Calculated properties

Formula & System & Theory & Remark & Transition level above valence band of amorphous InGaZnO4 (+4/+2) [eV] \\
\hline
O vacancy with 2 added H atoms near the amorphous SiO$_2$/amorphous InGaZnO$_4$ interface & 6.4 Å from interface 1 on the amorphous InGaZnO$_4$ side & TASK & one site in one model; the glass itself may hold the carrier; the passivant doesn't stay bonded at the defect; includes a wider rearrangement of the stack; an unsure charge correction; its depth differs with its charge; the same calculation in HSE06 missed its lab check & 2.00 \\